Calculated properties

| compound | space group | case | method | remark | result |
|---|---|---|---|---|---|
| Al2 Ca2 O5 | Ima2, no. 46 | Ca antisite on the Al site, 4a position with (x, y, z) = (0, 0, 0.49) | r2SCAN with HSE06 band edges | further charges may be stable | spectral width of the emission at T = 300 K (e⁻ capture, initial q = 0) 0.81 eV |
| La1 Mg1 O6 Sr1 Ta1 | Pc, no. 7 | vacancy on the O sublattice, 2a position with (x, y, z) = (0.0, 0.48, 0.79) | r2SCAN with HSE06 band edges | - | luminescence band width at 300 K for capture of a hole by the defect with charge +1 0.62 eV |
| Ba3 O11 Te4 | P-1, no. 2 | (001) surface, outermost layer Te, subsurface BaO₃, from the bulk band edges | r2SCAN meta-GGA | - | VBM depth below vacuum 5.18 eV |
| Mo1 O5 Si1 Sr1 | C2/c, no. 15 | (11-1) surface, outermost layer Sr, subsurface O, from the bulk band edges | r2SCAN+U | - | electron affinity (EA) 2.71 eV |
| O3 Rh2 | Pbcn, no. 60 | Mn-on-Rh substitution, growth conditions giving the lowest defect formation energy | r2SCAN with HSE06 band edges | further charges may be stable | E_form (EF at midgap) 0.33 eV |
| Ag3SbTe4 | C2/m | - | r2SCAN+rVV10 | - | formation energy -0.07 eV atom⁻¹ |
| TaNb2B6 | P6/mmm | (10-13) surface, ending in 3 B over TaNb2 | r2SCAN meta-GGA | - | surface energy γ 1.78 J/m² |
| zinc-blende AlAs | - | P interstitial migration, +1 charge state | RPA+ on r2SCAN's orbitals | r2SCAN's gap at that k-point is only 0.22 eV in one structure, and the RPA is unsure at small gaps | Em (3D) 0.78 eV |
| Mo1 O4 Zn1 | P-1, no. 2 | (010) surface, outermost layer half a plane of O, subsurface ZnMoO (out of Zn₂MoO₂), half a plane of O and 3 O, from the bulk band edges | HSE06 hybrid DFT | - | electron affinity (EA) 3.49 eV |
| Au2 Ti1 | I4/mmm, no. 139 | neutral vacancy on the Au sublattice, Au-rich | r2SCAN meta-GGA | - | defect formation energy without geometry optimisation 1.77 eV; ΔM_net 0.2 Bohr magnetons |
| cubic InAs | F-43m, no. 216 | interstitial Mo, growth conditions giving the lowest defect formation energy | r2SCAN+rVV10 with HSE06 band edges | further charges may be stable | defect formation energy at the valence band maximum (q = +4) 3.17 eV; defect formation energy at the valence band maximum (q = +3) 2.60 eV; defect formation energy at the valence band maximum (q = +2) 2.69 eV; defect formation energy at the valence band maximum (q = +1) 3.05 eV |
| Ca1 Ga4 | I4/mmm, no. 139 | (001) surface, outermost layer half a plane of Ca, subsurface Ga | r2SCAN meta-GGA | - | displacement of surface calcium atoms away from the middle of the slab -0.31 Å |
| B6 Ni21 Ta2 | Fm-3m, no. 225 | silicon dissolved at low concentration | r2SCAN meta-GGA | it replaces Ta; with a chemical potential of -1.81 eV for the replaced atom | impurity solution energy relative to its pure element -1.53 eV |
| chalcopyrite MgSnP₂ | - | (001) surface, outermost layer half a plane of P, subsurface MgSn, from the bulk band edges | r2SCAN meta-GGA | - | electron affinity (EA) 3.89 eV |
| NZP-type CaTi₄(PO₄)₆ | - | - | r2SCAN meta-GGA | - | hull distance 0.0 meV per atom; cohesive energy 5.97 eV atom⁻¹; ρ 2.96 g/cm³ |
| perovskite SrHfS₃ | - | vacancy on the Hf sublattice, growth conditions giving the lowest defect formation energy | r2SCAN with HSE06 band edges | - | defect formation energy at the valence band maximum (q = -2) 5.35 eV; defect formation energy at the valence band maximum (q = -4) 7.22 eV |